{"formula": "bare Mo(110)", "case": "dicarbonyl(methylcyclopentadienyl)(nitrosyl)molybdenum adsorbed on a full inhibitor layer of (dimethylamino)trimethylsilane (bound by SiMe3(NMe2) → SiC5H14N* + ½ H2; 2.0 per nm²), less one molecule per cell,, 1.54 nm² cell", "xc": "r²SCAN+rVV10", "remark": "not checked against measurements; the adsorbed molecule has taken so much charge that it has all but reacted", "non-dissociative adsorption energy (negative if bound) [eV]": -6.87}
{"formula": "bare TiN(100) surface", "case": "tricarbonyl(2,3-dimethylbutadiene)ruthenium adsorbed on a full inhibitor layer of pyridine (bound by pyridine → C5H4N* + ½ H2; 4.5 per nm²), less one molecule per cell,, lateral cell area: 1.78 nm²", "xc": "optB88-vdW//r²SCAN+rVV10", "remark": "not checked against measurements; its electronic state is in doubt", "non-dissociative adsorption energy (negative if bound) [eV]": -0.63}
{"formula": "amorphous Si3N4 with surface densities of 4.3 NH2 and 4.3 NH per nm²", "case": "tricarbonyl(cycloheptatriene)molybdenum adsorbed on a full inhibitor layer of acetylacetone (enol) (bound by Hacac + NH2* → C5H7O2* + NH3; 3.4 per nm²), lateral cell area: 1.16 nm²", "xc": "ωB97M-V//r²SCAN+rVV10", "remark": "not checked against measurements; one patch of a glass that a learned potential made; the slab has a lower form", "non-dissociative adsorption energy (negative if bound) [eV]": -0.68}
{"formula": "amorphous SiO2 with 4.1 OH/nm²", "case": "bis(tert-butylimido)bis(dimethylamido)molybdenum adsorbed, lateral cell area: 1.45 nm²", "xc": "optB88-vdW//r²SCAN+rVV10", "remark": "not checked against measurements; one patch of a glass that a learned potential made; the slab has a lower form", "non-dissociative adsorption energy (negative if bound) [eV]": -1.60}